Simulation summary

NiSbF5 (P-1) / r²SCAN+U / net magnetic moment μ: 0.00 μ_B/atom
Y3NiAl2 (Pnma) / r²SCAN / net magnetic moment μ: 0.10 μ_B/atom